Calculations on hexagonal GaV3Nb2 (P6_3/mmc) with DFT-r2SCAN yield an absolute value of the nuclear quadrupole coupling constant of vanadium of 3.54 MHz, a highest-frequency V NQR line of 0.758 MHz, an EFG tensor eigenvalue V_zz for Ga of -2.55 ×10²¹ V/m², a η of the EFG at Ga of 0.00, an absolute value of the nuclear quadrupole coupling constant of gallium of 10.5 MHz and a highest-frequency Ga NQR line of 5.27 MHz.